DFT results

crystal; symmetry; method; result
KVO(AsO4); Pna2_1; r2SCAN+U; "electron m* (∥ c) 2.5 m_e; b-axis electron effective mass 6.9 m_e"
6H-perovskite Ba3GdRu2O9; -; r2SCAN shifted to the HSE06 gap; "n_∞ 2.44; high-frequency relative permittivity 5.93; RI at 589 nm 2.56; birefringence Δn at long wavelengths 0.332; refractive-index anisotropy at 589 nm 0.784; direct optical absorption onset E_onset at 1 μm⁻¹ 1.60 eV"